a-Si3N4 slab terminated by NH2 (4.3 nm⁻²) and NH (4.3 nm⁻²), bis(ethylcyclopentadienyl)ruthenium adsorbed on a full inhibitor layer of trichloro(propyl)silane (bound by Si(nPr)Cl3 + H* → SiC3H7Cl2* + HCl; 2.6 per nm²), less one molecule per cell,, 1.16 nm² supercell by transition-state theory on HSE06-D3(BJ)//r2SCAN+rVV10 (remark: not checked against measurements; one patch of a glass that a learned potential made; the slab has a lower form; with estimated vibrations) -> Arrhenius activation energy of molecular desorption (250 °C) 0.69 eV, log10 of the rate constant of molecular desorption in s⁻¹ (150 °C) 10.0, log10 of the rate constant of molecular desorption in s⁻¹ (250 °C) 11.6, log10 of the rate constant of molecular desorption in s⁻¹ (350 °C) 12.7
conversion of [Pb(H2O)6]²⁺ to [PbF(H2O)3]⁺ in water by uptake of one F⁻ ion and loss of 3 H2O by PBE0-D3(BJ)/SMD//B3LYP-D4 with no outer waters (remark: the same calculation in ωB97M-V/SMD missed its lab check; the method's mean absolute error on like measurements is 8.8 log units) -> log10 of the binding constant at 25 °C 17.7